SiB$_{2}$O$_{5}$ (Cmc2$_{1}$) was studied in r2SCAN meta-GGA, where its bulk modulus B equals 149 GPa.

Within r2SCAN meta-GGA, BaGa$_{3}$SbO$_{5}$ (Pm) is found to have an enthalpy of formation of -2.0 eV/atom.

CsMoO$_{3}$F (P$\bar{4}$2$_{1}$m) was studied in DFT (PBEsol), where its shear modulus G equals 22 GPa and its modulus of elasticity in tension equals 56 GPa.

PdTe (R3m) was studied in r2SCAN meta-GGA, where its enthalpy of formation equals -0.4 eV/atom. Experimentally, PdTe (P63/mmc) has a formation enthalpy of -9 kcal/mol (298 K).

Nb$_{6}$InBi (Pm$\bar{3}$) was studied in r2SCAN+rVV10, where its largest atom-resolved magnetic moment equals 0.07 Bohr magnetons, its magnetisation μ$_{0M}$ equals 0.06 T and its absolute DOS spin polarization at E$_{F}$ equals 11 %.

Within r2SCAN+U+rVV10, Bi2CoO5 (P-1) is found to have a crystal density of 8.93 g cm⁻³ and an energy relative to the most stable decomposition products of 44 meV atom⁻¹.

Within r2SCAN+U+rVV10, NiZrSnO$_{6}$ (P2$_{1}$/c) is found to have an enthalpy of formation of -2.1 eV/atom.

Within HSE06, with r2SCAN's spin-orbit correction, LiCd$_{2}$InTe$_{4}$ (Pmn2$_{1}$) (light: lamp, lifetime: 1, gap: HSE06, bands: semilocal) is found to have a theoretical bandgap of the PV cell absorber of 1.71 eV.

Within r2SCAN+rVV10, MoSi2O7 (P63/mmc) is found to have a cell volume per atom of 15 Å³/atom.

InHfSbS$_{5}$ (P2$_{1}$/m) was studied in r2SCAN meta-GGA, where its crystal density equals 4.83 g cm⁻³, its energy relative to the most stable decomposition products equals 15 meV atom⁻¹ and its cohesive energy per atom equals 4.26 eV/atom.

Within HSE06 hybrid DFT, BaClF$_{5}$ (P2$_{1}$/m) is found to have a theoretical minimum direct energy gap of 5.54 eV.

the Ba$_{6}$SrBr$_{14}$(14$\bar{5}$0) surface (R$\bar{3}$) was studied in r2SCAN meta-GGA, where its surface energy σ equals 0.2 J/m².